W0.25Fe0.75 (Im-3m), random alloy by r2SCAN meta-GGA → volume per atom 12.7 Å³/atom
G-phase Al₁₂Mn, Al vacancy (Vac_Al) diffusion, path: the easiest by r²SCAN on a learned potential's paths → Em 0.62 eV
wurtzite CdS, Ag-on-Cd substitution (Ag_Cd) by r²SCAN+rVV10 with HSE06 band edges (remark: further charges may be stable) → (0/-1) thermodynamic transition level above the valence band edge 0.91 eV, (0/-1) thermodynamic transition level below the conduction band edge 1.32 eV; vs lab value: CdS (P63mc): defect level above the valence band = 260 meV (for Ag, acceptor)
LaAlO3 (R-3c), H migration by the interstitial mechanism, rhombohedral, charge -1 by r2SCAN meta-GGA → Em in the (0 0 1) plane 1.12 eV, migration barrier ΔEm in all three dimensions (upper limit) 1.16 eV
AuGeP (C2), (110) surface, ending in Ge over Au, from the bulk band edges by r2SCAN meta-GGA → ionisation energy 4.64 eV
c-Si, Mn–B complex (Mnᵢ–B_Si) by HSE06 hybrid DFT → pairing energy (EF at the VBM, positive = bound) 0.99 eV, pairing energy (EF at midgap, positive = bound) 0.82 eV, pairing energy (EF at the CBM, positive = bound) 0.43 eV, pairing energy (neutral pair from neutral constituents, positive = bound) 1.57 eV
ScInB₂O₆ (101̄4) surface (#148), 2 O termination above ScInB₂O₂, from the bulk band edges by HSE06 hybrid DFT → electron affinity χ 2.41 eV
Zn4Te3Se (P-43m), Se on Zn's site, in the growth that favours it most by r²SCAN+rVV10 with HSE06 band edges → defect formation energy of the +2 charge state for EF at the valence band edge 1.85 eV, defect formation energy of the +1 charge state for EF at the valence band edge 1.86 eV, defect formation energy of the 0 charge state for EF at the valence band edge 2.12 eV, defect formation energy of the -1 charge state for EF at the valence band edge 3.76 eV, defect formation energy of the -2 charge state for EF at the valence band edge 5.08 eV
Zr3O3N2 (Cm), Al on Zr's site, site 2a at 0.72 0 0.87 by HSE06 hybrid DFT (remark: further charges may be stable) → (0/-1) thermodynamic transition level above the valence band edge 0.41 eV, (0/-1) thermodynamic transition level below the conduction band edge 3.47 eV
huntite-type HoAl₃B₄O₁₂ (112̄3) surface, O termination above 2 O, O and Ho, from the bulk band edges by HSE06 hybrid DFT (remark: 4f levels left out) → electron affinity χ 1.06 eV
VMn₃Te₈ (#166) by r²SCAN+rVV10 → calculated Eg (monolayer) 0.00 eV
Al₂K₃As₃ (#11), O-on-As substitution (O_As), site 2e at 0.67 0.25 0.26, in the growth that favours it most by r²SCAN+rVV10 with HSE06 band edges (remark: further charges may be stable) → defect formation energy of the +1 charge state for EF at the valence band edge -0.12 eV, defect formation energy of the -1 charge state for EF at the valence band edge 3.14 eV
CdI2-type TiCl₂ (112̄1) surface, a half-occupied layer of Cl termination above a half-occupied layer of Ti, a half-occupied layer of Cl and Cl, from the bulk band edges by HSE06 hybrid DFT → electron affinity χ 2.48 eV
cubic Y2O3 (Ia-3), vacancy of Y next to interstitial H by HSE06 hybrid DFT → total magnetic moment in charge state -2 0 μB, total magnetic moment in charge state -4 0 μB
CuMg2AlSe4 (I-42m), V on Mg's site by HSE06 hybrid DFT → (+1/0) thermodynamic transition level above the valence band edge 1.10 eV, (+1/0) thermodynamic transition level below the conduction band edge 1.62 eV
hexagonal La2O3 (P-3m1), Hf on La's site next to interstitial O by HSE06 hybrid DFT (remark: the host may rearrange around Hf_La–O_i(-3)) → metastable (-2/-3) thermodynamic transition level above the valence band edge 5.09 eV, metastable (-2/-3) thermodynamic transition level below the conduction band edge 0.21 eV
sapphire (Al₂O₃), Zn–F complex (Zn_Al–F_O) by HSE06 hybrid DFT → total magnetic moment in charge state +1 1 μB, total magnetic moment in charge state 0 0 μB, total magnetic moment in charge state -2 0 μB
Ti₄Y₂Ba₆O₁₇ (101̄0) surface (#194), 2 O (out of Ba₄Ti₄O₆) termination above 2 O, Ba₄Ti₄O₄ (out of Ba₄Ti₄O₆) and 8 O by r2SCAN meta-GGA → E_surf 1.46 J m⁻²
Cd2(SO4)(OH)2 (C2/c), interstitial Li, in the growth that favours it most by r²SCAN with HSE06 band edges (remark: further charges may be stable) → E_form (EF at midgap) 0.46 eV
ZB InP, Se–O complex (Se_P–O_P) by r2SCAN meta-GGA → pairing energy (O_P• + Se_P• -> (O_P-Se_P)••, positive = bound) -0.23 eV
Ga₃BN₄ (010) surface (#8), Ga₃BN₄ termination above Ga₃BN₄ by r2SCAN meta-GGA → surface relaxation Δz of the outer B atoms (relative to the slab center, outward positive) -0.50 angstrom
bixbyite In₂O₃ (#206), Pt interstitial migration, +2 charge state by HSE06 hybrid DFT (remark: r2SCAN's barrier changed by +0.32 eV from the smaller supercell to the larger, so it may not be converged in the cell's size) → barrier to long-range migration in three dimensions 1.31 eV
CuMn₃P₄O₁₆ (001) surface (#6), O termination above P, O, 2 O and Mn by r2SCAN meta-GGA (remark: The work function lies outside the usual range, so it may be wrong) → vacuum work function 9.19 eV
In₂Ba₃P₄ (#15), La-on-Ba substitution (La_Ba), site 4e at 0 0.1 0.25 by r²SCAN+rVV10 with HSE06 band edges → number of unpaired electrons per defect of charge +1 0.00, number of unpaired electrons per defect of charge 0 1
AgSbSO2F6 (P21/c), (10-1) surface, ending in 4 F over F by r2SCAN meta-GGA → surface LUMO depth below the bulk conduction band minimum 0.26 eV, directionally averaged tensile surface stress 0.2 N/m
Bi₂Sr₂O₂Se₃ (#12), O vacancy defect (Vac_O) by r²SCAN with HSE06 band edges (remark: further charges may be stable) → 0–0 transition energy for electron capture starting from charge state +2 0.87 eV, reorganisation energy λ for electron capture by a centre of charge +2 0.73 eV, mean phonon energy of the q → q − 1 electron-capture transition with q = +2 11 meV, Huang–Rhys factor S (lower bound, electron capture, q = +2) 65.8, classical activation energy for non-radiative electron capture by a centre of charge +2 0.01 eV
RuSe₂ (100) surface (#205), Se termination above Ru, from the bulk band edges by r2SCAN meta-GGA → ionisation energy 5.36 eV
BN (#42) by r²SCAN+rVV10 → exfoliation energy (E_exf) 21.1 meV/Å², exfoliation energy E_exf 57 meV/atom, exfoliation energy relative to a lower-energy bulk stacking 22.0 meV/Å², monolayer IP 6.04 eV
KPO₂F₂ (100) surface (#62), a half-occupied layer of F termination above K by r2SCAN meta-GGA → surface relaxation Δz of the outer F atoms (relative to the slab center, outward positive) 0.06 angstrom
Al₂GaIr₂NiTi₃ (011) surface (#38), a half-occupied layer of Ga termination above TiNiAl by r2SCAN meta-GGA → vacuum work function 4.49 eV
tetragonal VLaO₄ (101) surface (#141), La termination above 2 O by r2SCAN meta-GGA → height of occupied surface states above the valence-band maximum (VBM) 0.23 eV, directionally averaged tensile surface stress 0.5 N/m
InTeSe₃ (100) surface (#11), Se termination above Te, Se and In by r²SCAN+rVV10 → E_surf 0.42 J m⁻²